Computed values

freestanding HfO2 membrane with (001) faces and 6 cation layers, derived from the polar oIII polymorph (Pca2_1), polar axis c, with 1 × (O replaced by NH) on each face per 26 Å² cell, faces named by its polarization as cut by PBEsol on r²SCAN+rVV10 geometries (remark: not checked against measurements; the film left that phase as it relaxed, and what it became depends on the search) => slab excess energy over the bulk crystal and isolated NH3 and H2O at 0 K, divided by the combined area of both faces 2.150 J/m², relative energy ΔE with the bulk m-phase (P21/c) and isolated NH3 and H2O at 0 K as reference states 645.9 meV per cation